Calculations on adsorbed SiBrI2 on Si-terminated NbSi2(10-12) with rev-vdW-DF2 yield a shortest Si–Nb bond length between adsorbate and surface of 2.57 Å, a shortest I–Si bond length between adsorbate and surface of 3.06 Å, a shortest I–Nb bond length between adsorbate and surface of 3.10 Å, a d_Br–Si of the adsorbed species of 2.29 Å and a longest Si-I bond length in the adsorbate of 2.71 Å.